PET-OMAD-S (machine-learned potential) gives tetragonal Bi1 Cd2 Cs2 Sb1 (P4mm, tetragonal) a ΔEf of -0.4 eV/atom.